Task: estimate the PET-OMat-S+D3(BJ) (machine-learned potential) result for a neutral Zn-on-Hg antisite (site 3 of 3) in MgHg3ZnTe5 in Imm2 (30-atom cell, from the pure elements).
Answer: E_form -0.6 eV